Calculated properties

Within DFT (r2SCAN), an O atom (bonded to 2 In and 1 Ga; 3.67 Å from the defect) at interstitial H (charge -1; as H on metal; nearest metals In at 1.8 Å, Ga at 2.0 Å, Zn at 2.0 Å, Ga at 2.8 Å and Ga at 3.1 Å) in a-In–Ga–Zn–O with cation ratio In:Ga:Zn = 3:2:1 (remark: such values missed their lab check; a learned potential made the glass; usually not the lowest form at this charge) is found to have a ¹⁷O NMR quadrupolar coupling parameter C_Q of 4.58 MHz and an electric field gradient asymmetry parameter of 0.51.
the bond-breaking step that turns adsorbed CH2CN into adsorbed CHCN plus hydrogen adatom on Hf/N-terminated HfN(100) was studied in optB88-vdW//rev-vdW-DF2 (remark: the same calculation in rev-vdW-DF2 missed its lab check), where its activation barrier relative to the adsorbed reactant equals 1.21 eV.
Within r2SCAN+rVV10 on r2SCAN geometries, an Ir atom dissolved interstitially in amorphous La2Hf2O7 (averaged over cells with only the lowest-energy site of each counted) (remark: not checked against measurements; a learned potential made the glass) is found to have a (+2/+3) charge transition level above the VBM of 1.26 eV, a (+1/+2) charge transition level above the VBM of 1.55 eV and a (-1/+1) charge transition level above the VBM of 2.35 eV.
Ga-site Fe in zinc-blende gallium antimonide (q = -1, S = 4/2, without phonon–carrier scattering, n_def = 1×10²⁰ cm⁻³) was studied in r2SCAN + T-matrix and Boltzmann transport (remark: this method missed its lab check on dopants that give free carriers; the defect's scattering is probably a little low; leaves out scattering by the defect's spin or reorientation), where its k_L (T = 200 K) equals 33.4 W m⁻¹ K⁻¹, its k_L (T = 400 K) equals 18.3 W m⁻¹ K⁻¹ and its k_L (T = 600 K) equals 12.3 W m⁻¹ K⁻¹.
Y on Cd's site in zinc-blende CdTe (F-43m) was studied in DD-RSH-CAM + a hydrogenic model with r2SCAN's band mass (remark: spin-orbit coupling matters here, and is left out; this method missed its lab check), where its (0/+1) charge transition level above the VBM equals 1.95 eV and its (0/+1) charge transition level below the CBM equals 0.01 eV.
Within HSE06 on r2SCAN geometries, an O atom (bonded to 4 In; 2.51 Å from the defect) at interstitial H (charge -1; as H on metal; nearest metals In at 1.9 Å, In at 2.0 Å, In at 2.8 Å, In at 3.3 Å and In at 3.6 Å) in glassy In2O3 (remark: such values missed their lab check; a learned potential made the glass; usually not the lowest form at this charge) is found to have a ¹⁷O NMR quadrupolar coupling parameter C_Q of 3.01 MHz.
an extra rhodium atom in a borosilicate glass with four B to 15 Si atoms (averaged over cells with only the lowest-energy site of each counted) was studied in r2SCAN+rVV10 on r2SCAN geometries (remark: not checked against measurements; the glass is a bond-switching model; inside a band), where its (+2/+3) charge transition level above the VBM equals -1.34 eV.
Within PBE0-D3(BJ)//ωB97X-D3(BJ), the gas-phase addition Nb((CH3)3CN)(N(CH3)2)3 + HI → Nb((CH3)3CNH)(N(CH3)2)3I (remark: not checked against measurements) is found to have an enthalpy change from reactants to products at 298 K of -131.5 kJ mol⁻¹.
Within r2SCAN on r2SCAN+rVV10 geometries, an N atom (in C4H13N2Si; bonded to 2 C and Si) of the adsorbed product of the step O-H* + SiH(NMe2)3 → O-SiH(NMe2)2* + HNMe2 on (-111)-oriented monoclinic ZrO2 after surface hydroxylation (4.5 × 10¹⁴ OH/cm² in bridging sites) (θ = 0.75 nm⁻²) (remark: the product may have lower forms) is found to have an atoms-in-molecules (AIM) charge on N in the ground state of -1.55 e, an atoms-in-molecules (AIM) charge on N with the core vacancy present and its charge counted of -1.33 e and a Bader electron gain ΔN of the adsorbate in response to core ionization (overestimates the transferred charge) of 0.13.
H_i near the m-ZrO2(001)/a-SiO2 interface (host a-SiO2, depth from interface 1: 0.7 Å, bonded neighbors: 1 O at q = +1, 1 Si at q = -1) was studied in DFT (r2SCAN) (remark: one site in one model; its depth differs with its charge; the same calculation in HSE06 missed its lab check), where its U_eff (q = 0) equals -3.86 eV.
SiH3N(CH3)2 on silicon-terminated CoSi2(111) with a pre-existing acetylacetonate (acac) coverage of 3.4 per nm² (1.49 nm² cell, acac: acetylacetonate) was studied in rev-vdW-DF2 (remark: the surface itself rearranges; the layer rearranges into a lower form than its reference; an adsorbed state may be short-lived; it may split as it lands; the layer has a lower arrangement that the search missed), where its intra-adsorbate C–N bond length equals 1.46 Å, its intra-adsorbate N–Si bond length equals 1.73 Å and its longest Si-H bond length in the adsorbate equals 1.50 Å.
Within rev-vdW-DF2, an ordered monolayer of the sulfonic acid C12H26O3S (R-SO3H → RSO3* + H*, R = dodecyl, H* on a surface anion) on pristine (10-10) face of AlN (areal density 2.59 nm⁻², 2-molecule supercell) (remark: this kind of calculation missed its lab check; such changes were mostly too negative) is found to have a work function change upon coating (vacuum level shift, no band bending) of -0.31 eV.
Within HISS, Si-site Zr next to O-site S in α-quartz silicon dioxide (total spin moment of 0 μB in the 0 charge state and 1 μB in the -1 charge state) (remark: such values missed their lab check) is found to have a luminescence band width at 0 K for capture of a hole by the defect with charge -1 of 0.58 eV.
An In atom (bonded to 5 O; 3.52 Å from the defect) at an O vacancy (charge +2; the missing O was bonded to 3 In and 1 Ga; nearest metals In at 2.1 Å, Ga at 2.4 Å, In at 2.5 Å, In at 2.7 Å and Ga at 3.3 Å) in In-Ga-O in the amorphous phase (In:Ga at. ratio 3:1) was studied in HSE06 on r2SCAN geometries (remark: such values missed their lab check, which had only other elements; a learned potential made the glass), where its nuclear quadrupole interaction constant C_Q(¹¹⁵In) equals 170 MHz.
Within HISS, Pt on Ti's site in rutile TiO2 (P42/mnm) (net spin 1 μB at charge -1 and 0 μB at charge -2) (remark: the spin is unsure; a lower electronic state was found; depends on the cell's size; the host also self-traps holes; such values missed their lab check) is found to have a classical (Franck-Condon) emission energy for radiative hole capture at charge -2 of 3.39 eV.
Within rev-vdW-DF2, adsorbed CH3CH2O on Mo(110) with preadsorbed CH2CHCHCH2 at 1.8 per nm² (lateral cell area: 1.12 nm²) (remark: the layer has a lower arrangement that the search missed) is found to have a Bader net charge Q_ads of -0.65 e, an adsorption-induced work function shift Δφ of -0.36 eV and a top harmonic vibrational frequency of the adsorbed species of 3004 cm⁻¹.
Within HSE06 on r2SCAN geometries, an O atom (bonded to 1 Ga and 2 Zn; 3.27 Å from the defect) at an O vacancy (charge +2; the missing O was bonded to 3 Ga; nearest metals Ga at 1.8 Å, Ga at 1.8 Å, Ga at 2.3 Å, Zn at 3.3 Å and Zn at 3.4 Å) in amorphous Ga-Zn oxide (Ga:Zn = 1:1) (remark: such values missed their lab check; a learned potential made the glass; includes a lasting rearrangement of the glass) is found to have a ¹⁷O NMR quadrupolar coupling parameter C_Q of 4.54 MHz.
Within LAK on r2SCAN geometries, an O atom (bonded to 4 In; 3.68 Å from the defect) at an O vacancy (charge +2; the missing O was bonded to 4 In; nearest metals In at 2.1 Å, In at 2.4 Å, In at 2.4 Å, In at 2.7 Å and In at 3.6 Å) in a-In–Ga–Zn–O with cation ratio In:Ga:Zn = 10:1:1 (remark: such values missed their lab check; a learned potential made the glass) is found to have a ¹⁷O NMR quadrupolar coupling parameter C_Q of 2.02 MHz.
Ti:HfO2 in the antipolar Pbca phase, 6.25 cation% Ti (on a (001) polar-phase template at +1% epitaxial strain, in its own energetically favored orientation, one Hf30Ti2O64 quasirandom configuration) was studied in r2SCAN+rVV10, where its average effective coordination number of Ti equals 6.3, its average bond length l_av of Ti equals 2.048 Å, its average effective coordination number of Hf equals 6.8, its average bond length l_av of Hf equals 2.138 Å, its average effective coordination number of O equals 3.4 and its average bond length l_av of O equals 2.129 Å.
the bond-breaking step RhF6* → RhF5* + F* on oxygen-precovered rhodium (111), 9.9 O nm⁻² (lateral cell area: 1.01 nm²) was studied in rev-vdW-DF2 (remark: this method missed its lab check on clean surfaces' barriers; the barrier may be too high, as the path starts above the reactants' lowest state; the layer rearranges into a higher form than its reference, and a lower one may exist; the search may have missed a lower arrangement of the layer; no saddle was found on the path; it binds differently on the clean surface), where its ΔE_max of the proposed path (covered − clean surface, gas-phase reference) equals 2.70 eV.
A surface Si atom (bonded to 3 N, and to C of the adsorbate; 1.2 Å below the adsorbate-free surface's top heavy atom) beside reacted AlEt3 (split into C4H10AlF (with F from the slab, on F) and C2H5 (on Si)) on (0001) surface of β-Si3N4 with 6.0 F/nm² and 6.0 NH/nm² (θ = 0.67 nm⁻²) was studied in HSE06 ΔSCF on r2SCAN+rVV10 geometries (remark: its lab check passed, but had no case like this; other products may be lower), where its Si 2p3/2 binding energy (referenced to the vacuum level of the adsorbate-free surface, calibrated to one measured line) equals 106.46 eV and its Si 2p3/2 relative binding energy (substrate line set to zero) equals -0.39 eV.
Within ωB97M-V/SMD//B3LYP-D4, the hydrolysis of the Ge–O bond of Ge(OH)3-OH in aqueous solution (+3 explicit H2O, pure H2O, associative) (remark: this method missed its lab check; the change with temperature is unreliable) is found to have a Gibbs free energy of activation ΔG‡ at 80 °C for the greatest climb from the reactants or any previously reached minimum of 72.1 kJ mol⁻¹, a common logarithm of the transition-state theory (TST) rate per bond per second in pure water at 80 °C of 2.2, a Gibbs free energy of activation ΔG‡ at 160 °C for the greatest climb from the reactants or any previously reached minimum of 88.2 kJ mol⁻¹ and a common logarithm of the transition-state theory (TST) rate per bond per second in pure water at 160 °C of 2.3.
An O atom (bonded to H, and to 4 Cu of the surface) of intact adsorbed OH on clean Cu(100) surface (θ = 0.99 nm⁻²) was studied in RPBE ΔSCF on r2SCAN+rVV10 geometries (remark: not checked against measurements), where its XPS chemical shift of O 1s vs. O bonded to 2 H in H2O(g) (adsorbate-free surface work function added) equals -4.14 eV.
Within PBEsol on HSE06 geometries, Ga-site In next to Ga-site Be in monoclinic gallium(III) oxide (charge 0, spin 1/2, on the Ga site with 4 O at a mean 1.84 Å and the Ga site with 6 O at a mean 2.00 Å, about C1 symmetry, nucleus: O with 3 Ga at 1.83 to 1.95 Å, 2.96 Å from the atom with the most spin) is found to have a ¹⁷O hyperfine coupling (A_xx + A_yy + A_zz)/3 of -3.58 MHz, an anisotropic ¹⁷O hyperfine coupling constant b (A∥ = a + 2b) of -6.87 MHz, a C_Q(¹⁷O) of 4.66 MHz and a Voronoi atomic spin population ρ of 0.042 electrons.